Formula, Space group, System, Method, Mean surface energy [J/m²], Mean tensile surface stress averaged over directions [N/m]
silver cadmium gallium oxide (AgCd2GaO4), "I-42m, #121", "(112) surface, top layer O, then AgCd2Ga and, on the other side, top layer 2 O, then O", r2SCAN meta-GGA, 0.95, 0.4
AlZr4N3, P63/mmc, "(0001) surface, ending in Zr over N, Zr and N and, on the other side, ending in Al over Zr", r2SCAN meta-GGA, 2.23, 1.8
Zr2TiAl, Fm-3m, "(111) surface, ending in Ti over Zr and, on the other side, ending in Zr over Al", r2SCAN meta-GGA, 1.96, 1.5
B2 LaMg(111) slab, "Pm-3m, #221", "top layer La, then Mg and, on the other side, top layer Mg, then La", r2SCAN meta-GGA, 1.00, 0.4
NiPt3Si4, P21/m, "(100) surface, ending in half a plane of Si over Si and Ni2Pt2 and, on the other side, ending in half a plane of Si over 2 Si", r2SCAN meta-GGA, 1.82, 2.7
intermetallic LiDySn(10-11) slab, "P6_3mc, #186", "top layer a half-occupied layer of Li, then 2 Sn and LiDy4 and, on the other side, top layer a half-occupied layer of Li, then Sn", r2SCAN meta-GGA, 1.12, 0.4
filled skutterudite NdFe4Sb12(110) slab, -, "top layer a half-occupied layer of Sb, then Fe2Sb2 and, on the other side, top layer a half-occupied layer of Sb, then Sb", r2SCAN meta-GGA, 0.81, 0.1
Ni3VTe2Se2, Cmm2, "(001) surface, ending in Ni over 2 Te and, on the other side, ending in 2 Se over 2 Ni", r2SCAN meta-GGA, 0.59, -0.2